At the r2SCAN+rVV10 level, the reaction O-H* + O-WF5* → (O)2WF4* + HF (later ligand exchange; following O-H* + WF6 → O-WF5* + HF; the grafted W is bonded to one O of the surface) on low-cristobalite SiO2(101) with 4.9 single silanol groups per square nanometre (1.63 nm² cell) shows a transition-state interatomic distance of the H–F bond made in the reaction of 0.96 Å, a transition-state interatomic distance of the W–O bond made in the reaction of 2.00 Å, a R(O-H) in the transition-state geometry, bond broken of 1.64 Å, a R(W-F) in the transition-state geometry, bond broken of 2.36 Å and a lower bound on the imaginary vibrational wavenumber of the transition state of 150 1/cm.
According to r2SCAN, O vacancy decorated with 2 H atoms near the amorphous HfO2/amorphous Al2O3 interface (0.1 Å into the amorphous Al2O3 from interface 1) (remark: one site in one model; the defect moves or rebonds away from this site; a lower structure may be missing; the passivant doesn't stay bonded at the defect; its depth differs with its charge; not checked against measurements) has an energy required to remove 2 H as free atoms, with EF at the VBM of amorphous HfO2 of 8.35 eV and a total detachment energy of 2 H to free atoms, Fermi level at midgap of amorphous HfO2 of 3.90 eV.
At the r2SCAN+rVV10//rev-vdW-DF2 level, the reaction Ru(dmpd)2* → Ru(CH3C(CH)CHC(CH2)CH3)(dmpd)* + H* on Ru(10-15) precovered with 11.8 H per nm² (1.69 nm² cell, dmpd: 2,4-dimethylpentadienyl) (remark: the same calculation in rev-vdW-DF2 missed its lab check on clean surfaces' barriers; it binds differently on the clean surface) shows a ΔEa,app (covered − clean), with gas-phase reference states of 2.43 eV.
At the DD-PBE0 on HSE06 geometries level, F on C's site next to Ga on Si's site in 4H-SiC (space group P63mc) (4H polytype, charge +1, spin 1/2, on the hexagonal site of Si and the quasi-cubic site of C, about C1 symmetry, nucleus: Si with 4 C at 1.87 to 1.90 Å, 2.92 Å from the atom with the most spin) (remark: this charge is never the stable one) shows a spin density integrated over the atom's Voronoi cell of 0.023 electrons.
At the r2SCAN+rVV10 level, the reaction Nb-O + CH3OH → Nb-OCH3 + H-O of one molecule with one Nb-O bond in Nb2O5 glass (at one 1.83 Å bond picked as typical, with the attacked Nb bonded to 5 O, and the leaving O to 2 Nb at an angle of 136° to the bond, with the molecule beside it, before it reacts) (remark: a learned potential made the glass; other bonds change too) shows a Bader charge on Nb at the site of attack of 2.83 e, a Bader charge of the leaving oxygen of -1.12 e, a QTAIM charge of the molecule's O atom of -1.20 e and an atoms-in-molecules (AIM) net charge of the transferred hydrogen of 0.64 e.
According to r2SCAN+rVV10, a vacuum-separated HfO2 (-101) slab containing 8 cation layers and constructed from the monoclinic structure (space group P21/c) (with 3 HCl taken up on each face per 35 Å² cell) (remark: not checked against measurements) has a ΔE vs. bulk m-phase (P21/c) and free HCl at 0 K of -39.1 meV per cation.
According to transition-state theory with Eckart tunneling on PBE0-D3(BJ)//ωB97X-D3(BJ), the gas-phase OA reaction Ir(hfac)(CO) + CH4 ⟶ IrH(hfac)(CH3)(CO) (hfac: hexafluoroacetylacetonate) (remark: the same calculation in ωB97M-V missed its lab check on rates; in ωB97M-V at 300 °C it's limited by collisions, so only an upper bound; overstated, as the saddle lies below the reactants; may be far slower at low pressure) has a log₁₀[k∞(100 °C)/(cm³ molec⁻¹ s⁻¹)] of -9.3, a log₁₀[k∞(200 °C)/(cm³ molec⁻¹ s⁻¹)] of -9.2, a log₁₀[k∞(300 °C)/(cm³ molec⁻¹ s⁻¹)] of -9.2 and a log₁₀[k∞(400 °C)/(cm³ molec⁻¹ s⁻¹)] of -9.1.
According to r2SCAN-D4/SMD//B3LYP-D4, Si–Si bond scission by OH⁻ in water for the silicon model cluster SiH(SiH3)2–SiH3 (2 further explicit waters, etchant at 1 mol/L, associative path) (remark: this method missed its lab check; the change with temperature is unreliable) has a lg(k/s⁻¹) per bond from Eyring theory at 80 °C and c(etchant) = 1 mol/L of 4.0.
According to r2SCAN, the complex formed by a substitutional F impurity at the N site and a substitutional Zn impurity at the Ga site in wurtzite GaN (charge -1) has a Bader charge on a single Ga atom at 2.3 Å from the defect centre of 1.35 e, a Bader charge on a single N atom at 2.5 Å from the defect centre of -1.59 e, a Bader charge of one Ga atom 2.5 Å from the defect center (lower value of the 2 types at that distance) of 0.95 e, a Bader charge of one Ga atom 2.5 Å from the defect center (higher value of the 2 types at that distance) of 1.67 e, a Bader charge on a single N atom at 2.7 Å from the defect centre of -1.60 e and a Bader charge on a single N atom at 2.8 Å from the defect centre of -1.60 e.
At the r2SCAN level, a Ga atom (bonded to 5 O; to 4 O without the defect; 3.86 Å from the defect) at interstitial H (charge -1; as a hydroxyl; nearest metals Ga at 2.5 Å, Zn at 2.6 Å, Zn at 2.7 Å, Ga at 2.7 Å and Ga at 3.6 Å) in amorphous Ga-Zn oxide (Ga:Zn = 1:1) (remark: not checked against measurements; a learned potential made the glass; metals trap two of the electrons; includes a lasting rearrangement of the glass; without the cell's charged background, about 0.2 eV higher per unit of positive charge; with the core hole its sign may differ) shows a Ga 1s XPS binding energy shift (initial-state approximation) referenced to the mean of all Ga sites in the defect-free film of -0.21 eV and an initial-state ΔBE(Ga 1s) vs. the same atom without the defect of -0.44 eV.
At the ωB97M-V//ωB97X-D3(BJ) level, the gas-phase ligand exchange SiBr4 + Ga(CH3)3 → SiBr3CH3 + Ga(CH3)2Br (remark: not checked against measurements) shows an enthalpy change from reactants to products at 298 K of -98.6 kJ/mol, a reaction free energy ΔG at 100 °C and 1 bar of -103.6 kJ/mol, a reaction free energy ΔG at 200 °C and 1 bar of -105.5 kJ/mol, a reaction free energy ΔG at 300 °C and 1 bar of -107.5 kJ/mol and a reaction free energy ΔG at 400 °C and 1 bar of -109.5 kJ/mol.
According to HSE06 on r2SCAN geometries, an O atom (bonded to 1 In and 2 Ga at 1.84 to 2.18 Å) in amorphous In-Ga-O with In:Ga = 1:1 (defect-free, quenched sample 5) (remark: such values missed their lab check; a learned potential made the glass) has a NQCC C_Q for ¹⁷O of 5.39 MHz.
According to r2SCAN+rVV10, the band of the Hf-Cl stretch of Cl bonded to Hf (one mode per cell) at the reacting site before the step O-H* + (O)2HfCl2* → (O)3HfCl* + HCl (earlier: HfCl4 binds at O-H and loses Cl as HCl, then the grafted group loses Cl as HCl to another O-H) on OH-terminated α-Al2O3(0001) with 15.3 bridging OH nm⁻² (1.4 nm² cell) (remark: not checked against measurements; less sure, as it couples to atoms that were held) has a surface-normal component of the infrared intensity per cell of 15 km/mol.
At the r2SCAN on HSE06 geometries level, the complex formed by a substitutional Ca impurity at the Ga site and a substitutional Sn impurity at the Ga site in beta-Ga2O3 (charge +1, spin 1/2, on the Ga site with 6 O at a mean 2.00 Å and the Ga site with 6 O at a mean 2.00 Å, about C1 symmetry, nucleus: Ga with 4 O at 1.81 to 1.90 Å, 1.9 Å from the atom with the most spin) (remark: the isotropic part lacks core polarization; in a test radical the isotropic part was over 25% off the all-electron value) shows an isotropic hf interaction constant a of ⁶⁹Ga of -74.4 MHz and a Ga-69 dipolar hyperfine constant A_dip (A∥ = A_iso + 2A_dip) of 1.50 MHz.
At the r2SCAN on HSE06 geometries level, the complex formed by a substitutional Al impurity at the Zr site and a substitutional Sc impurity at the Zr site in monoclinic ZrO2 (space group P21/c) (charge -1, spin 1/2, about C1 symmetry, nucleus: Zr with 7 O at 2.06 to 2.31 Å, 4.01 Å from the atom with the most spin) (remark: this charge is never the stable one; the isotropic part lacks core polarization; in a test radical the isotropic part was over 25% off the all-electron value) shows a b(⁹¹Zr) (axial hf coupling, A∥ = a + 2b) of -0.19 MHz.
At the RPBE on r2SCAN geometries level, a substitutional Cr impurity at the Pd site in Pd2Si (space group P-62m) (the lowest of the inequivalent sites) (remark: not checked against measurements) shows a heat of solution of chromium (references: bulk Cr and bulk Pd) of 1.10 eV.